yttrium oxybromide (No. 129) by r²SCAN+rVV10 shifted to the HSE06 gap -> direct absorption edge (α = 1 μm⁻¹) 6.11 eV, computed absorption threshold measured from the band-gap energy 0.47 eV, direct absorption edge (α = 10 μm⁻¹) 6.45 eV, α at 589 nm (direct transitions only) 0.00 per μm, ideal solar cell efficiency η (thickness L = 0.5 μm, direct absorption) 0.0 %
Y2MgHfO6 (No. 14) by r2SCAN -> bulk elastic modulus 162 GPa
Zr4SiAs (No. 124) by r2SCAN -> plasma frequency ωp 3.29 eV, rms band velocity at the Fermi level 5.08 ×10⁵ m/s, figure of merit ρ0λ 25.1 ×10⁻¹⁶ Ω m², ωp,min 1.83 eV, ħω_p (max) 5.08 eV, ρλ along the most favorable axis 11.4 ×10⁻¹⁶ Ω m²
Tl2FeSnF6 (Pmmn) by r²SCAN+U -> average QTAIM charge of Tl 0.85 e, average QTAIM charge of Fe 1.60 e, average QTAIM charge of Sn 1.59 e, average QTAIM charge of F -0.82 e
AuGaGe (No. 186) by r2SCAN -> interband ε2 averaged over 800–2500 nm 27
HfTaMo (No. 38) by r2SCAN -> average QTAIM charge of Hf 1.30 e, average QTAIM charge of Ta -0.38 e, average QTAIM charge of Mo -0.92 e
Sr2Y4Sb3N2 (No. 139) by r²SCAN+rVV10 -> volume 26 Å3/atom
BaCaCuF6 (No. 74) by r2SCAN -> slope of Eg versus pressure -24.7 meV/GPa, computed volume deformation potential of the band gap aV 1.71 eV, computed logarithmic volume derivative of the minimum direct bandgap 1.65 eV, volume dependence of the magnetic moment, ∂ln m/∂ln V 0.05, incompressibility K 69.0 GPa